DFT results

Within HSE, orthorhombic SrCaZnAs2 (Cmc21) (+1.6% biaxial strain in the (100) plane) is found to have a volume of 25.9 Å³ per atom.
Within GW (G₀W₀@HSE06), triclinic Cu2GaAlOSe3 (P1) (on the lattice of Cu2InAlOSe3) is found to have a calculated band gap of 1.67 eV.
Within AM05+SOC, tetragonal Co2PtNi (I4/mmm) (-2% biaxial strain in the (100) plane) is found to have a density of states within about 0.2 eV of the Fermi level of 1.223 states/eV per atom, a largest spin moment on one atom of 1.744 μB and a largest orbital moment on one atom, in size of 0.096 μB.
Within rSCAN, L12 CrPd3 (Pm-3m) (remark: not the ground state) is found to have a net magnetic moment of 0.80 μB per atom.
hexagonal TiAl2 (P6222) (on the lattice of TiSi2) was studied in PET-MAD-S 1.6 (machine-learned potential) (remark: without LO-TO splitting), where its highest zone-center phonon frequency equals 463 cm⁻¹.
Within r²SCANh+SOC, In4GaP3Sb2 (R3m) (+1.6% biaxial strain in the (11-20) plane) is found to have a volume of 28.6 Å³ per atom.
tetragonal BaSr2Zn (I4/mmm) was studied in r²SCAN, where its volume equals 44.2 Å³ per atom.
Within HSE, tetragonal ZrNb2Si2 (P4/mbm) (remark: without LO-TO splitting) is found to have a highest zone-center phonon frequency of 464 cm⁻¹.
Within SevenNet-l3i5+D3(BJ) (machine-learned potential), hexagonal Mg4Nb2O9 (P63/m) is found to have an elastic constant C44 of 50.15 GPa, a Poisson's ratio (Hill average) of 0.289, a longitudinal speed of sound in a polycrystal of 7.045 km/s, a transverse speed of sound in a polycrystal of 3.837 km/s and an elastic Debye temperature of 570.1 K.
Within r²SCAN, chalcopyrite CdSnSb2 is found to have a volume of 35.0 Å³ per atom.
tetragonal Sr2AlO3H (I4mm) (at 6 GPa) was studied in r²SCAN, where its change in volume equals -5.047 %.
Zn5S2Se3 (Imm2) was studied in r²SCAN, where its volume equals 21.4 Å³ per atom.
tetragonal SrLiSF (P4/nmm) was studied in r²SCAN, where its volume equals 17.5 Å³ per atom.
Within PBEsol+DMFT, tetragonal ordered W0.375Mo0.625 (P4/mmm) (on the lattice of W3Cr5) is found to have a calculated band gap of 0.00 eV.
Ni8SnGe (C2/m) was studied in HSE, where its volume equals 12.7 Å³ per atom.
Within GGA-PBEsol, orthorhombic ordered Ba0.25Sr0.75S (Cmmm) is found to have an elastic Debye temperature of 309.3 K.